DFT results

r²SCAN+rVV10 shifted to the HSE06 gap predicts that RbLuZnTe2S (space group Cmcm, orthorhombic) has a theoretical optical absorption onset relative to E_g of 0.21 eV, a direct absorption edge (α = 10 μm⁻¹) of 3.03 eV, an α at 589 nm (direct transitions only) of 0.36 per μm and a η_max of an ideal 0.5 μm thick solar cell (direct transitions only) of 17.5 %.